Relaxed structures from a DFT study of these cases:
- tetrakis(dimethylamido)hafnium adsorbed on a full inhibitor layer of trimethoxy(propyl)silane (bound by Si(nPr)(OMe)3 → SiC6H15O3* + ½ H2; 1.4 per nm²) on bare Co(0001)
- the reaction [C3H9O3Si]* + Hf(NMe2)4 → NMe2* + [C3H9O3Si]Hf(NMe2)3* (Hf(NMe2)4 = tetrakis(dimethylamido)hafnium) at a full inhibitor layer of trimethoxy(propyl)silane (bound by Si(nPr)(OMe)3 → SiC6H15O3* + ½ H2; 1.4 per nm²) on bare Co(0001)
- the reaction Hf(NMe2)4 → C8H23HfN4* + H* (by C-H scission; Hf(NMe2)4 = tetrakis(dimethylamido)hafnium) at a full inhibitor layer of trimethoxy(propyl)silane (bound by Si(nPr)(OMe)3 → SiC6H15O3* + ½ H2; 1.4 per nm²) on bare Co(0001)
- tetrakis(dimethylamido)hafnium adsorbed on a full inhibitor layer of trimethoxy(propyl)silane (bound by Si(nPr)(OMe)3 → SiC6H15O3* + ½ H2; 1.4 per nm²), less one molecule per cell, on bare Co(0001)
- the reaction Hf(NMe2)4 → Hf(NMe2)3* + NMe2* (Hf(NMe2)4 = tetrakis(dimethylamido)hafnium) at a full inhibitor layer of trimethoxy(propyl)silane (bound by Si(nPr)(OMe)3 → SiC6H15O3* + ½ H2; 1.4 per nm²), less one molecule per cell, on bare Co(0001)
- the reaction Hf(NMe2)4 → C8H23HfN4* + H* (by C-H scission; Hf(NMe2)4 = tetrakis(dimethylamido)hafnium) at a full inhibitor layer of trimethoxy(propyl)silane (bound by Si(nPr)(OMe)3 → SiC6H15O3* + ½ H2; 1.4 per nm²), less one molecule per cell, on bare Co(0001)
- the reaction [C3H9O3Si]* + Hf(NMe2)4 → NMe2* + [C3H9O3Si]Hf(NMe2)3* (Hf(NMe2)4 = tetrakis(dimethylamido)hafnium) at a full inhibitor layer of trimethoxy(propyl)silane (bound by Si(nPr)(OMe)3 → SiC6H15O3* + ½ H2; 1.4 per nm²), less one molecule per cell, on bare Co(0001)

They can include metastable forms and reference structures, such as a clean host or a free molecule. Learned potentials proposed many of the starting structures, and made any amorphous part.

A slab (C14Co112H39HfN4O3Si, net moment 199.4 μB), relaxed in r2SCAN+rVV10 with the first 56 atoms held:
174
Lattice="13.0347 0 0 -6.5174 11.2884 0 0 0 27.5" pbc="T T F"
Co 3.724 0.537 6
Co 10.242 0.537 6
Co -0.466 1.344 6
Co 6.052 1.344 6
Co 1.862 2.15 6
Co 8.38 2.15 6
Co 4.19 2.957 6
Co 10.707 2.957 6
Co 0 3.763 6
Co 6.517 3.763 6
Co 2.328 4.569 6
Co 8.845 4.569 6
Co -1.862 5.375 6
Co 4.655 5.375 6
Co 0.465 6.182 6
Co 6.983 6.182 6
Co -3.724 6.988 6
Co 2.793 6.988 6
Co -1.397 7.794 6
Co 5.121 7.794 6
Co 0.931 8.601 6
Co 7.448 8.601 6
Co -3.259 9.407 6
Co 3.259 9.407 6
Co -0.931 10.213 6
Co 5.586 10.213 6
Co -5.121 11.02 6
Co 1.397 11.02 6
Co 5.121 0.269 8.001
Co 11.638 0.269 8.001
Co 0.931 1.075 8.001
Co 7.448 1.075 8.001
Co 3.259 1.881 8.001
Co 9.776 1.881 8.001
Co -0.931 2.688 8.001
Co 5.586 2.688 8.001
Co 1.397 3.494 8.001
Co 7.914 3.494 8.001
Co 3.724 4.3 8.001
Co 10.242 4.3 8.001
Co -0.465 5.107 8.001
Co 6.052 5.107 8.001
Co 1.862 5.913 8.001
Co 8.38 5.913 8.001
Co -2.328 6.719 8.001
Co 4.19 6.719 8.001
Co 0 7.526 8.001
Co 6.517 7.526 8.001
Co -4.19 8.332 8.001
Co 2.328 8.332 8.001
Co -1.862 9.138 8.001
Co 4.655 9.138 8.001
Co 0.466 9.945 8.001
Co 6.983 9.945 8.001
Co -3.724 10.751 8.001
Co 2.793 10.751 8.001
Co 3.723 0.542 10.042
Co -0.458 1.344 10.032
Co 6.057 1.352 10.043
Co 6.513 3.768 10.027
Co -1.841 5.379 10.024
Co -1.389 7.794 10.038
Co 7.446 8.609 10.046
Co -3.259 9.403 10.048
Co -0.938 10.219 10.038
Co 5.583 10.22 10.045
Co -5.114 11.019 10.047
Co 1.397 11.031 10.03
Co 10.24 0.578 10.092
Co 1.867 2.172 10.065
Co 8.415 2.155 10.064
Co 10.692 2.946 10.07
Co 4.197 2.969 10.051
Co 0.015 3.764 10.064
Co 2.328 4.585 10.103
Co 8.846 4.604 10.054
Co 4.659 5.403 10.064
Co 0.5 6.179 10.079
Co 7.022 6.181 10.093
Co -3.736 6.968 10.097
Co 2.785 6.998 10.149
Co 5.119 7.79 10.074
Co 0.942 8.604 10.067
Co 3.251 9.407 10.067
Co 0.926 1.048 11.939
Co -0.941 2.685 11.938
Co 7.917 3.506 11.939
Co 0.438 9.989 11.931
Co 2.798 10.799 11.95
Co 5.118 0.272 11.965
Co 11.643 0.275 11.965
Co 7.449 1.097 11.952
Co 3.282 1.847 11.953
Co 5.617 2.685 11.967
Co 3.76 4.271 11.995
Co 10.246 4.301 11.955
Co -0.496 5.103 11.964
Co 6.078 5.093 11.952
Co -2.308 6.72 11.956
Co -0.006 7.509 11.957
Co 6.536 7.53 11.971
Co -4.183 8.341 11.963
Co -1.864 9.143 11.96
Co 4.656 9.17 11.966
Co 6.987 9.941 11.976
Co -3.721 10.748 11.976
Co 1.401 3.451 12.1
Co 4.214 6.744 12.058
Co 2.284 8.408 12.079
Co 1.833 5.918 12.244
Co 9.753 1.948 12.339
Co 8.417 5.883 12.28
C 2.407 4.546 13.485
H 0.834 3.019 13.748
H 3.478 4.505 13.851
Si 2.235 6.821 14.224
O 1.959 8.504 14.216
N 9.859 1.806 14.341
H 6.328 1.986 14.342
N 8.487 6.085 14.278
C 1.567 3.662 14.375
H -2.57 6.857 14.377
H 6.906 7.496 14.381
H 0.615 10.049 14.387
H 11.688 0.728 14.516
H -1.186 2.498 14.496
H -3.845 8.084 14.472
H 8.041 0.756 14.586
Hf 8.925 3.87 14.596
H 6.397 5.801 14.568
O 3.862 6.797 14.625
H 2.969 11.019 14.624
H 2.997 2.06 14.662
H -0.07 8.448 14.738
C 11.225 1.673 14.849
C 7.189 6.515 14.803
C -3.57 7.058 14.771
C 9.077 0.712 14.92
H 0.863 4.272 14.94
H -1.325 5.2 14.913
H 4.809 8.623 14.911
C 0.817 9.079 14.852
H 5.217 3.114 15.114
C 6.136 2.53 15.271
C 2.328 2.689 15.26
C 4.371 7.807 15.497
N 7.242 3.393 15.624
O 1.387 6.405 15.587
H 1.64 2.03 15.794
H 11.235 1.683 15.948
H 7.241 6.644 15.895
H -3.519 7.026 15.87
H 1.026 9.22 15.916
H 9.088 0.763 16.021
H 2.932 3.227 15.995
C -1.511 4.919 15.955
H 5.932 1.792 16.063
N 10.244 4.266 16.112
H 5.139 7.362 16.13
H 3.584 8.223 16.132
H -0.698 4.244 16.264
H -1.421 5.831 16.565
H 2.981 5.649 16.699
H 5.993 4.657 16.765
C 1.931 5.942 16.805
C 6.931 4.09 16.861
H 7.718 4.795 17.136
H 1.362 5.074 17.151
C 10.117 3.72 17.448
H 9.237 3.082 17.536
H 1.863 6.725 17.568
H 10.995 3.112 17.711
H 6.803 3.382 17.694
H 10.04 4.513 18.21

A slab (C14Co112H39HfN4O3Si, net moment 199.9 μB), relaxed in r2SCAN+rVV10 with the first 56 atoms held:
174
Lattice="13.0347 0 0 -6.5174 11.2884 0 0 0 27.5" pbc="T T F"
Co 3.724 0.537 6
Co 10.242 0.537 6
Co -0.466 1.344 6
Co 6.052 1.344 6
Co 1.862 2.15 6
Co 8.38 2.15 6
Co 4.19 2.957 6
Co 10.707 2.957 6
Co 0 3.763 6
Co 6.517 3.763 6
Co 2.328 4.569 6
Co 8.845 4.569 6
Co -1.862 5.375 6
Co 4.655 5.375 6
Co 0.465 6.182 6
Co 6.983 6.182 6
Co -3.724 6.988 6
Co 2.793 6.988 6
Co -1.397 7.794 6
Co 5.121 7.794 6
Co 0.931 8.601 6
Co 7.448 8.601 6
Co -3.259 9.407 6
Co 3.259 9.407 6
Co -0.931 10.213 6
Co 5.586 10.213 6
Co -5.121 11.02 6
Co 1.397 11.02 6
Co 5.121 0.269 8.001
Co 11.638 0.269 8.001
Co 0.931 1.075 8.001
Co 7.448 1.075 8.001
Co 3.259 1.881 8.001
Co 9.776 1.881 8.001
Co -0.931 2.688 8.001
Co 5.586 2.688 8.001
Co 1.397 3.494 8.001
Co 7.914 3.494 8.001
Co 3.724 4.3 8.001
Co 10.242 4.3 8.001
Co -0.465 5.107 8.001
Co 6.052 5.107 8.001
Co 1.862 5.913 8.001
Co 8.38 5.913 8.001
Co -2.328 6.719 8.001
Co 4.19 6.719 8.001
Co 0 7.526 8.001
Co 6.517 7.526 8.001
Co -4.19 8.332 8.001
Co 2.328 8.332 8.001
Co -1.862 9.138 8.001
Co 4.655 9.138 8.001
Co 0.466 9.945 8.001
Co 6.983 9.945 8.001
Co -3.724 10.751 8.001
Co 2.793 10.751 8.001
Co -0.457 1.349 10.031
Co 6.063 1.352 10.039
Co 6.518 3.763 10.024
Co 8.848 4.601 10.048
Co -1.837 5.384 10.028
Co -1.396 7.806 10.048
Co 0.929 8.61 10.043
Co 7.454 8.607 10.044
Co -3.256 9.409 10.048
Co -5.119 11.028 10.036
Co 1.396 11.018 10.044
Co 3.726 0.553 10.057
Co 10.228 0.578 10.098
Co 1.876 2.163 10.09
Co 8.412 2.154 10.069
Co 10.697 2.942 10.073
Co 4.19 2.956 10.089
Co 0.012 3.766 10.053
Co 2.329 4.571 10.094
Co 4.651 5.375 10.07
Co 0.476 6.196 10.059
Co 7.018 6.18 10.091
Co -3.734 6.971 10.098
Co 2.805 6.995 10.056
Co 5.121 7.808 10.094
Co 3.283 9.416 10.078
Co -0.931 10.226 10.058
Co 5.573 10.213 10.081
Co 7.917 3.516 11.935
Co 10.26 4.322 11.94
Co 5.11 0.277 11.977
Co 11.635 0.304 11.958
Co 0.923 1.066 11.955
Co 7.448 1.079 11.953
Co -0.922 2.717 11.957
Co 5.634 2.678 11.972
Co 3.732 4.282 12.044
Co -0.469 5.097 11.98
Co 6.07 5.094 11.953
Co 1.833 5.936 11.991
Co -2.304 6.719 11.96
Co 4.183 6.696 12.003
Co -0.002 7.537 11.983
Co 6.532 7.522 11.965
Co -4.176 8.343 11.968
Co 2.306 8.325 11.979
Co -1.856 9.149 11.978
Co 0.471 9.941 11.972
Co 7.008 9.95 11.955
Co -3.707 10.767 11.962
Co 2.78 10.764 11.965
Co 3.262 1.892 12.1
Co 1.412 3.491 12.097
Co 4.669 9.174 12.121
Co 9.745 1.956 12.295
Co 8.422 5.887 12.277
C 2.801 3.222 13.484
H 3.482 4.138 13.73
Si 3.005 8.188 14.086
N 9.783 1.8 14.309
N 8.341 6.102 14.273
H 6.58 7.3 14.295
O 4.328 9.226 14.275
H 11.517 0.564 14.36
H 0.913 1.296 14.374
H 6.297 5.546 14.424
H 7.868 0.897 14.486
H -1.21 2.309 14.532
H 6.298 2.377 14.46
Hf 9.077 3.944 14.539
H -2.832 7.097 14.495
H -4.237 8.17 14.5
H -1.255 5.7 14.562
O 3.542 6.68 14.568
H 2.701 11.049 14.56
H 2.502 0.622 14.747
C 6.973 6.354 14.719
H 0.092 8.225 14.715
C 8.89 0.767 14.846
C 11.132 1.505 14.792
C -3.868 7.179 14.823
C 2.409 2.784 14.889
C 1.789 1.402 15.026
H 6.065 9.838 15.168
H 1.705 3.532 15.283
O 2.026 8.706 15.32
C 5.123 9.362 15.448
H 3.294 2.839 15.536
C 6.286 2.795 15.473
H 5.414 3.466 15.535
C -1.259 5.265 15.565
C 0.775 8.091 15.567
H -0.326 4.686 15.663
H 0.886 7.016 15.748
N 7.507 3.511 15.766
N -2.414 4.425 15.777
H 6.934 6.459 15.815
H 8.869 0.807 15.947
H 11.137 1.378 15.884
C 3.622 6.195 15.901
H -3.886 7.158 15.924
H 5.336 8.386 15.892
H 2.949 5.342 16.02
H 1.461 1.227 16.055
H 4.642 5.862 16.109
H 6.118 1.965 16.177
H 4.597 9.984 16.177
H -1.216 6.085 16.299
H 0.331 8.555 16.449
H 3.342 6.966 16.625
C 10.705 3.779 17.074
C 7.441 4.08 17.099
H 9.905 3.047 17.21
H -1.373 3.248 17.185
H 6.509 4.65 17.236
H 8.272 4.764 17.284
H 7.459 3.303 17.878
H -2.395 4.508 17.896

A slab (C6Co112H15O3Si, net moment 199.9 μB), relaxed in r2SCAN+rVV10 with the first 56 atoms held:
137
Lattice="13.0347 0 0 -6.5174 11.2884 0 0 0 25" pbc="T T F"
Co 3.724 0.537 6
Co 10.242 0.537 6
Co -0.466 1.344 6
Co 6.052 1.344 6
Co 1.862 2.15 6
Co 8.38 2.15 6
Co 4.19 2.957 6
Co 10.707 2.957 6
Co 0 3.763 6
Co 6.517 3.763 6
Co 2.328 4.569 6
Co 8.845 4.569 6
Co -1.862 5.375 6
Co 4.655 5.375 6
Co 0.465 6.182 6
Co 6.983 6.182 6
Co -3.724 6.988 6
Co 2.793 6.988 6
Co -1.397 7.794 6
Co 5.121 7.794 6
Co 0.931 8.601 6
Co 7.448 8.601 6
Co -3.259 9.407 6
Co 3.259 9.407 6
Co -0.931 10.213 6
Co 5.586 10.213 6
Co -5.121 11.02 6
Co 1.397 11.02 6
Co 5.121 0.269 8.001
Co 11.638 0.269 8.001
Co 0.931 1.075 8.001
Co 7.448 1.075 8.001
Co 3.259 1.881 8.001
Co 9.776 1.881 8.001
Co -0.931 2.688 8.001
Co 5.586 2.688 8.001
Co 1.397 3.494 8.001
Co 7.914 3.494 8.001
Co 3.724 4.3 8.001
Co 10.242 4.3 8.001
Co -0.465 5.107 8.001
Co 6.052 5.107 8.001
Co 1.862 5.913 8.001
Co 8.38 5.913 8.001
Co -2.328 6.719 8.001
Co 4.19 6.719 8.001
Co 0 7.526 8.001
Co 6.517 7.526 8.001
Co -4.19 8.332 8.001
Co 2.328 8.332 8.001
Co -1.862 9.138 8.001
Co 4.655 9.138 8.001
Co 0.466 9.945 8.001
Co 6.983 9.945 8.001
Co -3.724 10.751 8.001
Co 2.793 10.751 8.001
Co -0.454 1.35 10.04
Co 6.53 3.769 10.049
Co 6.993 6.189 10.05
Co 0.931 8.613 10.047
Co -5.117 11.031 10.042
Co 10.246 0.549 10.05
Co 3.728 0.555 10.067
Co 6.064 1.35 10.05
Co 1.875 2.165 10.095
Co 8.389 2.159 10.061
Co 4.193 2.955 10.076
Co 10.719 2.967 10.06
Co 0.015 3.77 10.061
Co 2.327 4.572 10.083
Co 8.859 4.577 10.062
Co -1.848 5.386 10.061
Co 4.648 5.384 10.081
Co 0.476 6.199 10.057
Co -3.713 6.996 10.065
Co 2.816 6.999 10.077
Co -1.392 7.806 10.066
Co 5.113 7.805 10.105
Co 7.461 8.607 10.052
Co -3.252 9.42 10.06
Co 3.284 9.412 10.077
Co -0.928 10.227 10.064
Co 5.583 10.205 10.082
Co 1.402 11.023 10.057
Co 5.111 0.279 11.987
Co 11.639 0.305 11.954
Co 0.927 1.069 11.974
Co 7.45 1.073 11.982
Co 9.776 1.888 11.983
Co -0.918 2.71 11.974
Co 5.623 2.673 11.974
Co 7.928 3.497 11.983
Co 3.74 4.277 12.013
Co 10.255 4.305 11.992
Co -0.46 5.099 11.984
Co 6.082 5.1 11.963
Co 1.823 5.942 11.989
Co 8.397 5.911 11.985
Co -2.322 6.724 11.992
Co -0.003 7.543 11.991
Co 6.548 7.525 11.968
Co -4.174 8.335 11.987
Co 2.299 8.35 11.992
Co -1.861 9.15 11.993
Co 0.467 9.944 11.988
Co 7.011 9.948 11.964
Co -3.711 10.765 11.976
Co 2.772 10.767 11.974
Co 3.253 1.894 12.108
Co 1.411 3.499 12.104
Co 4.202 6.694 12.072
Co 4.682 9.186 12.105
C 2.81 3.287 13.471
H 3.559 4.162 13.684
Si 3.172 8.197 14.039
O 3.903 6.681 14.213
O 4.517 9.19 14.284
H 1.741 0.885 14.596
H 0.48 2.125 14.678
H 3.685 11.063 14.699
H 0.285 8.461 14.791
C 2.492 2.895 14.904
H 5.451 10.917 14.855
H 5.8 7.015 15.009
C 4.5 10.409 15.031
C 1.442 1.813 15.096
H 5.194 5.341 15.069
C 4.919 6.392 15.181
H 3.432 2.582 15.378
H 2.18 3.806 15.435
O 2.28 8.485 15.383
H 0.865 6.965 15.556
C 0.939 8.057 15.573
H 4.376 10.185 16.091
H 1.301 1.596 16.157
H 4.528 6.57 16.185
H 0.606 8.426 16.543

A slab (C6Co112H15O3Si, net moment 200 μB), relaxed in r2SCAN+rVV10 with the first 56 atoms held:
137
Lattice="13.0347 0 0 -6.5174 11.2884 0 0 0 25" pbc="T T F"
Co 3.724 0.537 6
Co 10.242 0.537 6
Co -0.466 1.344 6
Co 6.052 1.344 6
Co 1.862 2.15 6
Co 8.38 2.15 6
Co 4.19 2.957 6
Co 10.707 2.957 6
Co 0 3.763 6
Co 6.517 3.763 6
Co 2.328 4.569 6
Co 8.845 4.569 6
Co -1.862 5.375 6
Co 4.655 5.375 6
Co 0.465 6.182 6
Co 6.983 6.182 6
Co -3.724 6.988 6
Co 2.793 6.988 6
Co -1.397 7.794 6
Co 5.121 7.794 6
Co 0.931 8.601 6
Co 7.448 8.601 6
Co -3.259 9.407 6
Co 3.259 9.407 6
Co -0.931 10.213 6
Co 5.586 10.213 6
Co -5.121 11.02 6
Co 1.397 11.02 6
Co 5.121 0.269 8.001
Co 11.638 0.269 8.001
Co 0.931 1.075 8.001
Co 7.448 1.075 8.001
Co 3.259 1.881 8.001
Co 9.776 1.881 8.001
Co -0.931 2.688 8.001
Co 5.586 2.688 8.001
Co 1.397 3.494 8.001
Co 7.914 3.494 8.001
Co 3.724 4.3 8.001
Co 10.242 4.3 8.001
Co -0.465 5.107 8.001
Co 6.052 5.107 8.001
Co 1.862 5.913 8.001
Co 8.38 5.913 8.001
Co -2.328 6.719 8.001
Co 4.19 6.719 8.001
Co 0 7.526 8.001
Co 6.517 7.526 8.001
Co -4.19 8.332 8.001
Co 2.328 8.332 8.001
Co -1.862 9.138 8.001
Co 4.655 9.138 8.001
Co 0.466 9.945 8.001
Co 6.983 9.945 8.001
Co -3.724 10.751 8.001
Co 2.793 10.751 8.001
Co -0.455 1.345 10.05
Co 6.063 1.353 10.05
Co 0.928 8.613 10.046
Co 3.277 9.431 10.026
Co -5.114 11.025 10.05
Co 3.73 0.549 10.062
Co 10.251 0.552 10.057
Co 1.874 2.161 10.092
Co 8.39 2.159 10.061
Co 4.191 2.962 10.077
Co 10.719 2.966 10.061
Co 0.019 3.762 10.059
Co 6.53 3.77 10.051
Co 2.324 4.58 10.111
Co 8.858 4.577 10.062
Co -1.851 5.385 10.055
Co 4.645 5.384 10.099
Co 0.483 6.195 10.073
Co 6.992 6.187 10.055
Co -3.716 6.995 10.063
Co 2.81 6.985 10.098
Co -1.387 7.803 10.07
Co 5.114 7.788 10.082
Co 7.456 8.605 10.055
Co -3.251 9.415 10.057
Co -0.926 10.227 10.063
Co 5.597 10.217 10.057
Co 1.404 11.028 10.064
Co 2.34 8.406 11.945
Co 5.118 0.276 11.983
Co 11.64 0.28 11.977
Co 0.925 1.055 11.978
Co 7.457 1.075 11.983
Co 9.779 1.886 11.991
Co -0.921 2.689 11.977
Co 5.622 2.676 11.974
Co 7.928 3.497 11.983
Co 3.745 4.279 12.044
Co 10.248 4.299 11.991
Co -0.482 5.075 11.96
Co 6.076 5.104 11.972
Co 8.392 5.912 11.987
Co -2.325 6.722 11.989
Co 0.003 7.548 11.997
Co 6.539 7.529 11.969
Co -4.18 8.333 11.987
Co -1.863 9.15 11.99
Co 4.655 9.166 11.968
Co 6.992 9.939 11.98
Co 0.471 9.956 11.997
Co -3.714 10.756 11.974
Co 2.802 10.764 11.984
Co 3.264 1.882 12.077
Co 1.416 3.47 12.109
Co 1.804 5.937 12.057
Co 4.207 6.729 12.114
C 2.82 3.236 13.474
H 3.538 4.127 13.723
Si 2.552 7.728 14.034
O 1.38 6.519 14.165
O 3.974 6.866 14.328
H 1.444 0.885 14.399
H 0.477 2.303 14.823
H 5.405 8.321 14.771
H 1.714 10.539 14.791
C 2.62 2.651 14.866
C 1.4 1.764 15.055
H 3.527 2.086 15.12
H 0.575 4.872 15.077
H 5.869 6.626 15.053
C 5.056 7.348 15.133
C 1.066 5.802 15.364
O 2.453 8.68 15.365
H 0.491 9.394 15.382
C 1.521 9.741 15.519
H 2.582 3.472 15.591
H 1.976 5.584 15.928
H 0.392 6.402 15.977
H 1.341 1.401 16.084
H 4.728 7.444 16.169
H 1.635 10.141 16.526

A slab (C14Co112H39HfN4O3Si, net moment 199.4 μB), relaxed in r2SCAN+rVV10 with the first 56 atoms held:
174
Lattice="13.0347 0 0 -6.5174 11.2884 0 0 0 27.5" pbc="T T F"
Co 3.724 0.537 6
Co 10.242 0.537 6
Co -0.466 1.344 6
Co 6.052 1.344 6
Co 1.862 2.15 6
Co 8.38 2.15 6
Co 4.19 2.957 6
Co 10.707 2.957 6
Co 0 3.763 6
Co 6.517 3.763 6
Co 2.328 4.569 6
Co 8.845 4.569 6
Co -1.862 5.375 6
Co 4.655 5.375 6
Co 0.465 6.182 6
Co 6.983 6.182 6
Co -3.724 6.988 6
Co 2.793 6.988 6
Co -1.397 7.794 6
Co 5.121 7.794 6
Co 0.931 8.601 6
Co 7.448 8.601 6
Co -3.259 9.407 6
Co 3.259 9.407 6
Co -0.931 10.213 6
Co 5.586 10.213 6
Co -5.121 11.02 6
Co 1.397 11.02 6
Co 5.121 0.269 8.001
Co 11.638 0.269 8.001
Co 0.931 1.075 8.001
Co 7.448 1.075 8.001
Co 3.259 1.881 8.001
Co 9.776 1.881 8.001
Co -0.931 2.688 8.001
Co 5.586 2.688 8.001
Co 1.397 3.494 8.001
Co 7.914 3.494 8.001
Co 3.724 4.3 8.001
Co 10.242 4.3 8.001
Co -0.465 5.107 8.001
Co 6.052 5.107 8.001
Co 1.862 5.913 8.001
Co 8.38 5.913 8.001
Co -2.328 6.719 8.001
Co 4.19 6.719 8.001
Co 0 7.526 8.001
Co 6.517 7.526 8.001
Co -4.19 8.332 8.001
Co 2.328 8.332 8.001
Co -1.862 9.138 8.001
Co 4.655 9.138 8.001
Co 0.466 9.945 8.001
Co 6.983 9.945 8.001
Co -3.724 10.751 8.001
Co 2.793 10.751 8.001
Co 3.723 0.546 10.041
Co -0.467 1.345 10.028
Co 6.057 1.352 10.045
Co 4.196 2.972 10.048
Co 6.511 3.771 10.035
Co -1.845 5.375 10.028
Co -1.391 7.795 10.034
Co 7.446 8.606 10.037
Co -3.255 9.41 10.039
Co -0.934 10.225 10.031
Co 5.578 10.219 10.038
Co -5.114 11.021 10.042
Co 10.231 0.553 10.128
Co 1.865 2.176 10.059
Co 8.406 2.153 10.064
Co 10.688 2.943 10.069
Co 0.013 3.762 10.062
Co 2.329 4.584 10.103
Co 8.838 4.611 10.077
Co 4.66 5.402 10.08
Co 0.499 6.174 10.074
Co 7.016 6.181 10.092
Co -3.733 6.975 10.085
Co 5.111 7.787 10.065
Co 0.94 8.601 10.061
Co 3.24 9.415 10.081
Co 1.42 11.027 10.059
Co 2.789 6.996 10.155
Co 0.942 1.054 11.931
Co 7.417 1.098 11.947
Co 3.282 1.853 11.95
Co -0.954 2.69 11.939
Co -2.304 6.72 11.946
Co -0.008 7.5 11.947
Co -4.176 8.363 11.944
Co 4.65 9.154 11.946
Co 0.435 9.975 11.922
Co 5.112 0.27 11.964
Co 11.694 0.27 11.963
Co 5.61 2.699 11.972
Co 7.921 3.495 11.955
Co 3.756 4.272 11.999
Co 10.243 4.282 11.969
Co -0.494 5.105 11.954
Co 6.094 5.093 11.972
Co 6.534 7.535 11.957
Co -1.866 9.146 11.952
Co 6.996 9.935 11.957
Co -3.722 10.754 11.976
Co 1.391 3.451 12.098
Co 4.217 6.748 12.081
Co 2.277 8.405 12.078
Co 2.8 10.802 12.115
Co 1.832 5.909 12.246
Co 8.429 5.954 12.244
Co 9.732 1.92 12.252
C 2.392 4.529 13.5
H 0.711 3.106 13.711
N 9.641 0.578 13.772
H 3.455 4.457 13.874
H 11.77 0.294 13.975
H 7.57 0.773 14.229
Si 2.247 6.786 14.231
O 1.868 8.449 14.252
H 5.74 2.345 14.444
C 1.508 3.655 14.358
N 8.541 6.224 14.37
H 7.289 7.929 14.411
H 0.338 9.824 14.372
Hf 8.524 4.105 14.454
H -1.463 4.383 14.491
H -2.39 6.482 14.47
C 10.846 0.375 14.576
H 2.899 2.006 14.584
H 6.45 6.376 14.613
O 3.894 6.822 14.552
H -3.323 7.982 14.569
H -0.183 8.142 14.58
C 8.538 0.657 14.729
C 0.615 8.86 14.807
C -3.306 6.925 14.871
C 7.357 6.927 14.865
H 5.02 8.515 14.911
H 0.847 4.281 14.958
C 2.187 2.577 15.189
H 4.252 10.739 15.165
H 10.996 1.219 15.261
H 1.977 11.032 15.337
H 8.676 1.5 15.422
C 5.704 2.898 15.388
H 4.808 3.534 15.365
C -1.604 4.026 15.518
C 4.404 7.798 15.461
H 1.447 1.87 15.575
H -0.968 3.135 15.638
N 6.891 3.692 15.577
O 1.501 6.364 15.655
N 10.043 3.707 15.773
H 0.711 8.953 15.892
H 2.722 3.008 16.037
H -3.263 6.879 15.97
H 7.407 7.064 15.955
H 3.597 8.342 15.958
H 5.571 2.168 16.204
H -1.224 4.8 16.205
H 5.016 7.296 16.213
H 3.092 5.303 16.491
C 6.821 4.425 16.828
H 5.958 5.109 16.844
C 2.122 5.738 16.757
H 7.723 5.025 16.992
C 9.901 3.182 17.117
H 1.475 4.941 17.135
H 10.546 2.302 17.265
H 8.875 2.876 17.319
H 2.282 6.465 17.56
H 6.72 3.745 17.687
H 10.197 3.924 17.875
